Calculated properties

We ran r²SCAN+rVV10 with HSE06 band edges on interstitial S (S_{i}) in ordered Hg0.25Cd0.75S (space group No. 215) and found that its unpaired electrons (charge +2) is 0.00, its unpaired electrons (charge +1) is 1 and its unpaired electrons (charge 0) is 0.00.

When Mg migration by the vacancy mechanism in MgTe (space group F-43m) (charge: 2, path: the easiest) is calculated with HSE06 on a learned potential's paths, the migration barrier is 0.75 eV.

When a Si dopant on a B site (Si_{B}) in CuBSeS (space group No. 9) is calculated with r²SCAN with HSE06 band edges, the emission width at 300 K (hole capture at charge -1) is 0.35 eV.

When interstitial F (F_{i}) in BaAgSeF (space group No. 129) (growth conditions giving the lowest defect formation energy) is calculated with r²SCAN with HSE06 band edges, the formation energy with Fermi level at valence band top (charge +1) is 2.20 eV, the formation energy with Fermi level at valence band top (charge 0) is 1.52 eV and the formation energy with Fermi level at valence band top (charge -1) is 2.71 eV.

When a (10-11)-oriented surface of 2H-copper scandium oxide (space group No. 194) (top layer half a layer of Sc, then O) is calculated with r²SCAN, the surface energy is 1.26 J/m2.

When F on O's site next to Si on Ge's site in α-quartz GeO2 (space group P3121) is calculated with r²SCAN, the metastable transition level above valence band (+1/0) is 3.64 eV.

We ran HSE on a Ti interstitial (Ti_{i}) in monoclinic zirconium dioxide (space group No. 14) and found that its transition level above valence band (+4/+3) is 2.42 eV, its transition level below conduction band (+4/+3) is 2.83 eV, its transition level above valence band (+3/+2) is 3.17 eV, its transition level below conduction band (+3/+2) is 2.09 eV, its transition level above valence band (+2/+1) is 4.05 eV and its transition level below conduction band (+2/+1) is 1.21 eV.

When a (100)-oriented surface of thiospinel CoRh2S4 (top layer 2 S, then 2 Rh and, on the other side, top layer Co, then 2 S) is calculated with r²SCAN, the mean surface energy is 0.98 J/m² and the mean tensile surface stress averaged over directions is -0.6 N/m.